First-principles data

[EAM (force field)] intermetallic Ag4Au4Al (space group Cm, #8): atomic volume = 17 Å³ per atom
[r²SCAN] cerium nickel silicide CeNi2Si2 (space group I4/mmm, #139): DOS near EF (about ±0.4 eV) = 1.368 states/eV per atom
[r2SCAN+rVV10] intermetallic TiNi2CuAl2 (space group Amm2, #38): DOS near EF (about ±0.4 eV) = 0.667 states/eV per atom
[r²SCAN] intermetallic MnPt2Al4 (space group R-3m, #166), neutral Mn antisite on the Al site (11-fold site), vs. pure elements, 28 atoms/cell: formation energy E_f = 0.5 eV
[PBEsol+DMFT] magnesium rhodium nickel antimonide Mg2RhNiSb2 (space group Ibam, #72): max. long-lived d moment (PM state) = 0.119 μ_B, largest equal-time local magnetic moment of any d shell = 1.083 μ_B, quasiparticle mass renormalization = 1.223
[HSE06] potassium actinium chloride KAcCl4 (space group P4/mmm, #123), substitutional Li impurity at the K site, 1 in every 4 substituted: calculated max. energy gap near EF = 5.792 eV, calculated occupied-unoccupied gap = 5.792 eV
[GGA-PBEsol] intermetallic Mn2Al (space group I4/mmm, #139), (1 1 0) facet, 9.7 Å thick film: DOS near EF (about ±0.2 eV) = 0.855 states/eV per atom
[r²SCAN] intermetallic HfCrAl4 (space group Pmma, #51), substitutional Sc impurity at the Hf site, 25% Sc doping: DOS near EF (about ±0.4 eV) = 0.420 states/eV per atom, spin polarisation in the vicinity of the Fermi level = -33.66 %, cell spin magnetic moment = 7.452 μ_B, largest atomic spin magnetic moment = 2.354 μ_B
[SOGGA] barium nitride Ba2N (space group R-3m, #166), (10-11) facet, 10.1 Å thick film: E_surf = 0.3 J/m²
[rVV10] ε-InSe, substitutional Be impurity at the Se site (site 2 of 2), 1 in every 16 substituted (remark: doubtful): ΔE_sub = 3.6 eV
[EV93] RhTeBr (space group P21/m): calculated lowest direct band-gap energy E_dir = 0.750 eV
[GGA-PBEsol] Ti6SnGePt (space group P-6): E_form = -0.6 eV/atom
[vdW-DF] MgAg3Zn3, (0001) film, about 9 Å thick (on the ordered crystal's own axes): workfunction = 4.0 eV
[GGA-PBEsol] intermetallic TaNb2Mo5 (space group I4/mmm, #139), (1 0 0) facet, 9.0 Å thick film: E_surf = 2.9 J/m²
[GGA-PBEsol] K4Ag3AuZr2S8 (space group C2, #5): energy relative to the composition-weighted average of K2Ag2ZrS4 and K2Au2ZrS4 in their C222 forms = 0.350 meV per atom
[HISS] TaW3S3Se5 (space group Cm), neutral Se vacancy (site 1 of 5), 24-atom cell: DOS near EF (about ±0.4 eV) = 0.241 states/eV per atom